First-principles data

Within DFT (r2SCAN), Co₄PaTe [R3m] is found to have a formation energy per atom of -0.02 eV/atom.
Within the study of adsorption in BEEF-vdW (on RPBE's structures), AlCCo₂(001) surface [P4/mmm] (slab: large) is found to have a BEEF-vdW ensemble standard deviation of the COOH adsorption energy of 0.20 eV, a BEEF-vdW ensemble standard deviation of the HCOO adsorption energy of 0.21 eV and a BEEF-vdW error estimate for the adsorption energy of COOH relative to that of HCOO of 0.11 eV.